First-principles data

As1 Rh1 Te1 (Pmn21); PET-OMAD-S (machine-learned potential); K_0: 120 GPa
Ag1 Ga1 (P-6m2); DFT-PBEsol; K_0: 95 GPa
MgSc2Se4 (I-42m); MACE-MPA-0+D3(BJ) (machine-learned potential); K_0: 32 GPa
YHfZr2 (Cmmm); PET-MAD-S 1.6 (machine-learned potential); K_0: 63 GPa
Ga2 In2 S1 Te3 (P3m1); rVV10; K_0: 27 GPa
Pd1 Ti5 (Cmmm); DFT-PBEsol; K_0: 132 GPa
Ba1 Cl4 Sr1 (P4/mmm), 1 + 1 superlattice; PET-MAD-S 1.6 (machine-learned potential); K_0: 35 GPa
Al2 B6 Ga1 (R-3m); DFT-HSE06; K_0: 182 GPa
Ag2 Hg1 Pb1 S1 Te3 (Cm); PET-OMAD-S (machine-learned potential); K_0: 37 GPa
C1 Si3 (P31m); DFT-r2SCAN; K_0: 140 GPa
Ni1 Si2 Zr2 (P4/mbm); DFT-PBEsol; K_0: 162 GPa
Ca3Sb2S4Te2 (R-3m); HSE06+D3(BJ); K_0: 52 GPa
Ca1 Cu1 Ru1 Si2 (I-4m2); DFT-PBEsol; K_0: 119 GPa
Cl1 Na2 O1 Rb1 (P4/mbm); MACE-MPA-0+D3(BJ) (machine-learned potential) (remark: doubtful); K_0: 37 GPa
Co3 Pt1 Si8 (Pm-3m); DFT-r2SCAN; K_0: 194 GPa
LiSeSbS (Pm); DFT-HSE06; K_0: 25 GPa